Calculated properties

amorphous indium-zinc oxide (2:1 In:Zn), O atom (bonded to 2 In and 2 Zn; 3.42 Å from the defect) at an O vacancy holding one H (charge +1; as H on metal; the missing O was bonded to 3 In; nearest metals In at 2.0 Å, In at 2.3 Å, In at 2.4 Å, In at 3.1 Å and In at 3.2 Å) by LAK on r2SCAN geometries (remark: such values missed their lab check; a learned potential made the glass; the structure isn't a minimum in HSE06) => ¹⁷O C_Q -1.92 MHz
amorphous gallium-zinc oxide (1:1 Ga:Zn), O atom (bonded to 3 Ga; 3.28 Å from the defect) at an O vacancy (charge 0; the missing O was bonded to 1 Ga and 2 Zn; nearest metals Zn at 1.4 Å, Ga at 1.7 Å, Zn at 1.9 Å, Ga at 3.1 Å and Ga at 3.4 Å) by r2SCAN meta-GGA (remark: such values missed their lab check; a learned potential made the glass) => ¹⁷O C_Q 5.85 MHz, quadrupolar asymmetry 0.27
amorphous indium-zinc oxide (1:5 In:Zn), O atom (bonded to 4 Zn at 1.91 to 2.03 Å), melt-quench model no. 3, without defects by r2SCAN meta-GGA (remark: such values missed their lab check; a learned potential made the glass) => ¹⁷O C_Q -2.62 MHz, quadrupolar asymmetry 0.18
amorphous In-Ga-Zn oxide (In:Ga:Zn = 1:3:2), O atom (bonded to 2 In, 1 Ga and 1 Zn at 1.87 to 2.34 Å), defect-free, quenched sample 6 by HSE06 on r2SCAN geometries (remark: such values missed their lab check; a learned potential made the glass; the sign means little, as η is near 1) => ¹⁷O C_Q 2.46 MHz
amorphous Ga2O3 (a-Ga2O3), O atom (bonded to 3 Ga; 3.95 Å from the defect) (the lower in coupling of 2 such) at interstitial H (charge +1; as a hydroxyl; nearest metals Ga at 2.4 Å, Ga at 2.5 Å, Ga at 2.7 Å, Ga at 3.0 Å and Ga at 3.5 Å) by LAK on r2SCAN geometries (remark: such values missed their lab check; a learned potential made the glass; includes a lasting rearrangement of the glass; the sign means little, as η is near 1) => ¹⁷O C_Q -4.20 MHz
a-In–Ga–Zn–O with cation ratio In:Ga:Zn = 2:1:3, O atom (bonded to 2 Ga and 1 Zn; 3.23 Å from the defect) at interstitial H (charge +1; as a hydroxyl; nearest metals Ga at 2.4 Å, Zn at 2.6 Å, Zn at 2.7 Å, In at 2.7 Å and Ga at 3.0 Å) by LAK on r2SCAN geometries (remark: such values missed their lab check; a learned potential made the glass) => ¹⁷O C_Q 3.43 MHz
amorphous indium-zinc oxide (1:3 In:Zn), O atom (bonded to 1 In and 2 Zn at 1.85 to 2.06 Å), melt-quench model no. 6, without defects by r2SCAN meta-GGA (remark: such values missed their lab check; a learned potential made the glass) => ¹⁷O C_Q 4.84 MHz, quadrupolar asymmetry 0.21
a-In–Ga–Zn–O with cation ratio In:Ga:Zn = 3:2:1, O atom (bonded to 3 In and 1 Zn; 2.62 Å from the defect) at interstitial H (charge +1; as a hydroxyl; nearest metals Ga at 2.2 Å, Ga at 2.4 Å, Zn at 2.5 Å, In at 3.0 Å and In at 3.0 Å) by r2SCAN meta-GGA (remark: such values missed their lab check; a learned potential made the glass) => ¹⁷O C_Q 2.32 MHz, quadrupolar asymmetry 0.49
non-crystalline InGaZnO4 formed by cooling at 270 kelvin per picosecond, O atom (of a hydroxyl; neighbours In at 2.10 Å (which has 5 O), Zn at 2.14 Å (4 O), Zn at 2.23 Å (4 O); H at 0.975 Å; 0.97 Å from the defect) at interstitial H (charge +1; as a hydroxyl; nearest metals Zn at 2.3 Å, Zn at 2.6 Å, In at 2.7 Å, Ga at 2.7 Å and Zn at 2.7 Å) by HSE06 on r2SCAN geometries (remark: such values missed their lab check; a learned potential made the glass) => ¹⁷O C_Q -5.99 MHz, quadrupolar asymmetry 0.45
a-In–Ga–Zn–O with cation ratio In:Ga:Zn = 1:3:6, O atom (bonded to 1 In, 1 Ga and 2 Zn at 1.92 to 2.25 Å), melt-quench model no. 6, without defects by r2SCAN meta-GGA (remark: such values missed their lab check; a learned potential made the glass; the sign means little, as η is near 1) => ¹⁷O C_Q -2.42 MHz, quadrupolar asymmetry 0.98
a-In–Ga–Zn–O with cation ratio In:Ga:Zn = 3:1:1, O atom (bonded to 2 In, 1 Ga and 1 Zn; 3.16 Å from the defect) at an O vacancy (charge +2; the missing O was bonded to 2 In and 2 Zn; nearest metals Zn at 2.2 Å, In at 2.5 Å, Zn at 2.6 Å, In at 2.7 Å and Zn at 3.6 Å) by r2SCAN meta-GGA (remark: such values missed their lab check; a learned potential made the glass) => ¹⁷O C_Q 2.82 MHz, quadrupolar asymmetry 0.64
amorphous In-Ga oxide (In:Ga = 3:1), O atom (bonded to 4 In; 2.90 Å from the defect) at an O vacancy holding two H (charge +2; as one H on metal and a hydroxyl; the missing O was bonded to 4 In; nearest metals In at 2.2 Å, In at 2.2 Å, In at 2.2 Å, In at 2.7 Å and In at 3.8 Å) by LAK on r2SCAN geometries (remark: such values missed their lab check; a learned potential made the glass) => ¹⁷O C_Q -1.91 MHz
amorphous In-Zn oxide (In:Zn = 5:1), O atom (bonded to 4 In; 3.00 Å from the defect) at interstitial H (charge -1; as H on metal; nearest metals In at 1.9 Å, In at 1.9 Å, In at 3.1 Å, In at 3.3 Å and Zn at 3.4 Å) by r2SCAN meta-GGA (remark: such values missed their lab check; a learned potential made the glass; usually not the lowest form at this charge) => ¹⁷O C_Q 1.86 MHz, quadrupolar asymmetry 0.18
amorphous Ga-Zn oxide (Ga:Zn = 1:5), O atom (bonded to 4 Zn; 3.36 Å from the defect) at an O vacancy holding two H (charge 0; as two H on metals; the missing O was bonded to 1 Ga and 3 Zn; nearest metals Ga at 1.8 Å, Zn at 2.0 Å, Zn at 2.7 Å, Zn at 2.8 Å and Zn at 3.1 Å) by r2SCAN meta-GGA (remark: such values missed their lab check; a learned potential made the glass; the sign means little, as η is near 1) => ¹⁷O C_Q -1.71 MHz, quadrupolar asymmetry 0.95
a-In–Ga–Zn–O with cation ratio In:Ga:Zn = 3:1:2, O atom (bonded to 2 In, 1 Ga and 1 Zn; 3.43 Å from the defect) at an O vacancy holding two H (charge +2; as one H on metal and a hydroxyl; the missing O was bonded to 4 In; nearest metals In at 2.1 Å, In at 2.3 Å, In at 2.3 Å, In at 2.6 Å and Ga at 3.5 Å) by LAK on r2SCAN geometries (remark: such values missed their lab check; a learned potential made the glass) => ¹⁷O C_Q 2.20 MHz
amorphous gallium-zinc oxide (5:1 Ga:Zn), O atom (bonded to 3 Ga; 2.84 Å from the defect) at an O vacancy holding two H (charge 0; as two H on metals; the missing O was bonded to 2 Ga and 1 Zn; nearest metals Ga at 1.7 Å, Ga at 1.9 Å, Zn at 2.0 Å, Ga at 3.0 Å and Ga at 3.2 Å) by HSE06 on r2SCAN geometries (remark: such values missed their lab check; a learned potential made the glass) => ¹⁷O C_Q 6.22 MHz